compound; symmetry; method; result
Ru2Si; Fm-3m; DFT-PBEsol; lowest q = 0 optical phonon frequency ν_opt (minus sign if imaginary) 190.6 cm⁻¹
LiSc2TaO6; R3, No. 146; optPBE-vdW; lowest q = 0 optical phonon frequency ν_opt (minus sign if imaginary) 156.5 cm⁻¹
BaSrGa2Ge2; P4mm, No. 99; DFT-PBEsol; "lowest q = 0 optical phonon frequency ν_opt (minus sign if imaginary) 54.80 cm⁻¹; ab-plane electron-phonon resistivity at 300 K 23.15 μΩ·cm; 300 K lattice-scattering resistivity along c 320.3 μΩ·cm; λ 0.603; electron mean free path at 300 K 5.294 nm"
ordered ScSe0.5S0.5; R-3m, No. 166; DFT-PBEsol; lowest q = 0 optical phonon frequency ν_opt (minus sign if imaginary) 171.0 cm⁻¹